r²SCAN run on potassium rubidium gold phosphide K₃RbAu₂P₂ [Pm, No. 6] finished: highest zone-centre vibration of the computed cell = 314.4 cm⁻¹
PET-OMat-S (machine-learned potential) run on intermetallic Hf₂VMoGa₂ [P4̄m2, No. 115] finished: highest zone-centre vibration of the computed cell = 256.1 cm⁻¹, energy of mixing from HfVGa and HfMoGa in the P4/nmm structure = -27.68 meV/atom
r²SCAN run on Ba₂CaSiO₅ [P4̄2m, No. 111] finished: highest zone-centre vibration of the computed cell = 881.5 cm⁻¹
LDA+U run on Ruddlesden-Popper strontium orthotitanate [I4/mmm, No. 139] finished: highest zone-centre vibration of the computed cell = 847.0 cm⁻¹
PET-OMAD-S (machine-learned potential) run on intermetallic MgHfIrGa [F4̄3m, No. 216] finished: highest zone-centre vibration of the computed cell = 312.8 cm⁻¹
MACE-MPA-0 (machine-learned potential) run on intermetallic Nb₂VWAl₂ [C2/m, No. 12] finished: highest zone-centre vibration of the computed cell = 435.0 cm⁻¹, energy of mixing from NbVAl and NbWAl in the Imma structure = -6.050 meV/atom
PET-OMat-S (machine-learned potential) run on VInF3 [Pm-3m], -1% biaxial strain in the (111) plane finished: highest zone-centre vibration of the computed cell = 472.2 cm⁻¹, energy relative to the unstrained cell = 0.821 meV/atom, mean in-plane stress, positive in tension = -0.848 GPa
PET-OMat-S (machine-learned potential) run on Sc3ZrCu2 [P4/mmm] finished: highest zone-centre vibration of the computed cell = 237.3 cm⁻¹
r²SCAN run on GaAl₃P₂As₂ [Cmm2, No. 35] finished: highest zone-centre vibration of the computed cell = 421.9 cm⁻¹
HSE06 run on Zn3CdS2Se2 [Cm] finished: highest zone-centre vibration of the computed cell = 303.2 cm⁻¹, energy of mixing from Cd2SSe and Zn2SSe in the Cm structure = 8.422 meV/atom
HSE06+D3(BJ) run on In₂TeS [P1, No. 1] finished: highest zone-centre vibration of the computed cell = 271.8 cm⁻¹
optB86b-vdW run on barium zirconium tin oxide Ba₂ZrSnO₆ [Fm3̄m, No. 225] finished: highest zone-centre vibration of the computed cell = 763.5 cm⁻¹
r²SCAN run on potassium beryllium bromide KBeBr₃ [Cmc2₁, No. 36] finished: highest zone-centre vibration of the computed cell = 539.1 cm⁻¹
HSE06 run on Ga₄TeS₃Se₂ [Cm, No. 8] finished: highest zone-centre vibration of the computed cell = 371.1 cm⁻¹
PBEsol run on FrCsPtH2 [Cmcm] finished: highest zone-centre vibration of the computed cell = 1973 cm⁻¹, energy of mixing from Fr2PtH2 and Cs2PtH2 in the I4/mmm structure = 0.420 meV/atom
r²SCAN run on Cu2In2SeSTe2 [C2] finished: highest zone-centre vibration of the computed cell = 272.5 cm⁻¹